DFT results

reaction of adsorbed AlF with adsorbed H to form adsorbed Al and adsorbed HF on Ru(0001) by rev-vdW-DF2 (remark: this method missed its lab check; only an estimate, as no saddle converged; the top lies below the separated reactants or products) => activation barrier from the separately adsorbed reactants 2.41 eV
reaction of adsorbed BCl with adsorbed H to form adsorbed HCl and adsorbed B on molybdenum (110) by rev-vdW-DF2 (remark: this method missed its lab check; probably too high; only an estimate, as no saddle converged) => activation barrier from the separately adsorbed reactants 2.00 eV